Calculated properties

Formula & Space group & System & Functional & Remark & Result \\
\hline
Si3Ge5 & P-43m & - & r2SCAN & - & ρ 4.288 g/cm3; ⟨d$_{NN}$⟩ 2.409 Å; lattice parameter along the a axis 5.575 Å; mean nearest-neighbour (NN) distance of silicon for a coordination number of 4 2.405 Å; mean nearest-neighbour (NN) distance of germanium for a coordination number of 4 2.420 Å \\
rhombohedral ordered Sn$_{0.5}$Ge$_{0.25}$Si$_{0.25}$ & R3m & (11-20) facet, d$_{slab}$ = 6.4 Å, hydrogen termination & r2SCAN & doubtful: it includes the strain energy of another functional's geometry & surface energy γ relative to the bulk crystal and gas-phase H$_{2}$ 0.156 J m⁻² \\
monoclinic Si$_{4}$CGe$_{3}$ & Cm & (010) facet, 9.2 Å thick layer & LDA & - & workfunction 4.9 eV \\
orthorhombic Al$_{3}$InAs$_{2}$Sb$_{2}$ & Fmm2 & - & PET-OMAD-S+D3(BJ) (machine-learned potential) & - & bulk elastic modulus 59 GPa \\